Simulation summary

ScInSe2 (#38) by HSE06 hybrid DFT => mean atomic volume 22.8 A^3/atom
AgZn2InSe4 (#121), biaxial ε_∥ = -4.5%, (001) plane by r2SCAN meta-GGA => elastic strain energy 20.25 meV/atom, average in-plane stress (tensile positive) -2.976 GPa
Al3Ga2PAs4 (#44) by DFT (PBEsol) => calculated band gap E_g 1.30 eV
Sc2Pd3Sn2 (#160) by DFT-LDA => near-Fermi-level density of states (DOS, window half-width ≈ 0.2 eV) 0.672 states/eV per atom
InAl3As2SbP (Pm) by DFT-LDA => mean atomic volume 24.4 A^3/atom
TaMoW2 (#225) by r2SCAN meta-GGA => mean atomic volume 16.3 A^3/atom
UNI (#129) by rVV10+SOC (remark: doubtful) => near-Fermi-level density of states (DOS, window half-width ≈ 0.2 eV) 0.980 states/eV per atom
ZnCd2Al3Bi3S3 (#8) by r2SCAN meta-GGA => crystal density 5.475 g cm⁻³, average nearest-neighbour interatomic distance 2.469 Å, length of lattice vector a 7.461 Å, lattice parameter b 12.95 Å, lattice constant c 7.305 Å, lattice parameter β (conventional cell) 109.9 degrees
δ-AuSn, +3% [1-100] uniaxial strain, lateral dimensions fixed by r2SCAN meta-GGA (remark: without LO-TO splitting) => ω_max(Γ) 154 1/cm
Al2CO (R-3m) by DFT (PBEsol) => bulk modulus K 194 GPa
CsYIn2I4Br2 (#1), -1% [001] uniaxial strain by r2SCAN meta-GGA (remark: doubtful: this method may have relaxed the cell to another structure than the given one) => static k value 11.7
2H-TaTe2 (#194) by SCAN (remark: doubtful: it includes the strain energy of another functional's geometry) => formation energy per atom -0.32 eV per atom